{"compound": "MgSi2O5", "space_group": "#63", "method": "rigid-ion Morse (force field)", "remark": "doubtful: it relaxed to a cell whose proportions differ from the given one's by over 8%; without LO-TO splitting", "highest zone-center phonon [cm⁻¹]": 924}
{"compound": "La3Mn2N5", "space_group": "#71", "method": "PET-OMat-S (machine-learned potential)", "remark": "not the ground state; without LO-TO splitting", "highest zone-center phonon [cm⁻¹]": 578}
{"compound": "Mg5Zn4", "space_group": "I4/mmm", "method": "GGA-PBEsol", "remark": "without LO-TO splitting", "highest zone-center phonon [cm⁻¹]": 298}
{"compound": "Hf3Zr6N", "space_group": "#36", "method": "SevenNet-0 (machine-learned potential)", "remark": "without LO-TO splitting", "highest zone-center phonon [cm⁻¹]": 498}
{"compound": "Ta4TiC5", "space_group": "#71", "method": "MACE-MPA-0 (machine-learned potential)", "remark": "without LO-TO splitting", "highest zone-center phonon [cm⁻¹]": 651}
{"compound": "KTlAu2Te2", "space_group": "#164", "method": "GGA-PBEsol", "remark": "without LO-TO splitting", "highest zone-center phonon [cm⁻¹]": 129}
{"compound": "Cu2InSe2S", "space_group": "#9", "method": "PET-OMat-S (machine-learned potential)", "remark": "without LO-TO splitting", "highest zone-center phonon [cm⁻¹]": 293}
{"compound": "AuAg4In", "space_group": "#156", "method": "GGA-PBEsol", "remark": "without LO-TO splitting", "highest zone-center phonon [cm⁻¹]": 173}